Simulation summary

* FeRu2Co3Ga6 (C2/m): r2SCAN meta-GGA mean Fe–neighbor distance (8 nearest neighbors) 2.494 Å, mean Ru–neighbor distance (8 nearest neighbors) 2.529 Å
* Al3Fe5Mn (Fmm2): DFT (PBEsol) (remark: doubtful) mean Fe–neighbor distance (8 nearest neighbors) 2.434 Å